titanium aluminide (P4/mmm), F at a vacancy trap on the Ti sublattice by r²SCAN (remark: not checked against measurements; run without spin, though r2SCAN would give the crystal moments) → log10 of the vacancies per host atom needed to trap half of the F (100 °C) -15.5, log10 of the vacancies per host atom needed to trap half of the F (400 °C) -9.1, log10 of the vacancies per host atom needed to trap half of the F (800 °C) -6.1
C absorbed interstitially just under the (0001) surface of Ru, 1.7 C atoms/nm², most stable site 2.15 to 4.3 Å deep by BEEF-vdW on rescaled rev-vdW-DF2 geometries (remark: the same calculation in rev-vdW-DF2 missed its lab check on pure metals) → absorption energy (C taken from gaseous CH4 minus 2 H2, negative if exothermic) 2.88 eV, energy relative to C on the surface 1.63 eV
a-InGaZnO4 model prepared by cooling at 270 K/ps, O atom (bonded to 2 Ga and 1 Zn; 3.63 Å from the defect) at an O vacancy holding two H (charge +2; as one H on metal and a hydroxyl; the missing O was bonded to 2 In and 2 Zn; nearest metals Zn at 1.7 Å, Zn at 1.9 Å, In at 2.9 Å, In at 3.4 Å and Ga at 3.5 Å) by r²SCAN (remark: not checked against measurements; a learned potential made the glass; includes a lasting rearrangement of the glass; without the cell's charged background, about 0.2 eV higher per unit of positive charge; with the core hole its sign may differ) → initial-state O 1s binding-energy shift (relative to its element's mean in the defect-free film) -0.24 eV, initial-state O 1s binding-energy shift (relative to the same atom without the defect) -0.19 eV
amorphous In-Zn-O with In:Zn = 1:3, O atom (bonded to 1 In and 3 Zn; 3.85 Å from the defect) at interstitial H (charge -1; as a hydroxyl; nearest metals Zn at 2.2 Å, Zn at 2.3 Å, In at 2.5 Å, In at 2.6 Å and In at 2.6 Å) by r²SCAN (remark: not checked against measurements; a learned potential made the glass; it may ionize in a larger cell; metals trap two of the electrons, and in HSE06 such forms are almost never as stable as charge +1; includes a lasting rearrangement of the glass; without the cell's charged background, about 0.2 eV higher per unit of positive charge; with the core hole its sign may differ) → initial-state O 1s binding-energy shift (relative to its element's mean in the defect-free film) -0.04 eV, initial-state O 1s binding-energy shift (relative to the same atom without the defect) -0.02 eV
ruthenium aluminide (Pm-3m), Ti_Al defect by r²SCAN (remark: not checked against measurements) → solution energy (against bulk Ti and bulk Al) -0.66 eV
6-cation-layer free-standing (001) slab of C2/m θ-Al2O3, indexed on a 11.8 × 2.9 × 5.6 Å cell, bare by HSE06 on r²SCAN+rVV10 geometries (remark: not checked against measurements; it may have no barrier to the lower form; only metastable) → surface energy (mean of both faces) 2.35 J/m², energy relative to the bulk α (corundum, R-3c) phase 462.4 meV per cation, magnitude of the difference between its faces' vacuum levels 0.00 eV
pristine Cu(111), reaction MeSH → SMe* + H* (by S-H scission; MeSH = methanethiol), 0.88 nm² cell by RPBE//r²SCAN+rVV10 (remark: r2SCAN+rVV10 missed its lab check on barriers) → activation barrier (from the adsorbed state) 0.60 eV, transition-state energy (relative to the separated reactants) 0.59 eV
substrate-free Hf0.5Zr0.5O2 film 5 cation layers thick, cut parallel to the (101) plane of the tetragonal P42/nmc crystal, indexed on a 3.6 × 3.6 × 5.2 Å cell, Hf and Zr in alternate planes, with 1 × (O added as a peroxide) on each face per 45 Å² cell by r²SCAN+rVV10 (remark: not checked against measurements) → mean bond length of peroxide O bound to 2 cations (at the surface) 2.25 Å, mean Bader charge of peroxide O bound to 2 cations (at the surface) -0.74 e